First-principles data

| Crystal | Space group | Case | Theory | Remark | Result |
|---|---|---|---|---|---|
| InSb₅Te₉ | #156 | - | PET-OMat-S (machine-learned potential) | doubtful: it includes the strain energy of another functional's geometry | E_f -0.15 eV atom⁻¹ |
| RuCoPbO₆ | #149 | neutral H in an interstitial position, 27 atoms/cell | optB86b-vdW | - | N(E) within ~0.4 eV of EF 0.521 states/eV per atom; DOS spin polarization near EF 9.34 %; total magnetic moment per cell 3.922 μB; largest on-site spin moment 0.848 μB |